Calculated properties

| Formula | Method | Remark | log10 k_fwd (s⁻¹) at 200 °C | log10 k_fwd (s⁻¹) at 300 °C | log10 k_fwd (s⁻¹) at 400 °C | log₁₀(k_−1/s⁻¹), reverse step, per site with θ = 1 for each reacting adsorbate, T = 300 °C | log10 of the probability of reaction per surface impingement from the gas at 300 °C |
|---|---|---|---|---|---|---|---|
| SiH2F2* -> SiHF2* + H* on PtSi(011) with Si termination, in the b < a < c setting | harmonic transition-state theory on r2SCAN+rVV10//rev-vdW-DF2 | the same calculation in rev-vdW-DF2 missed its lab check on barriers | 9.1 | 9.5 | 9.8 | -2.8 | -3.4 |